MACE-MPA-0 (machine-learned potential) gives MgCdAlGa$_3$S$_8$ [#160] (remark: without LO-TO splitting) a highest-frequency Γ mode without LO–TO splitting of 380 cm⁻¹.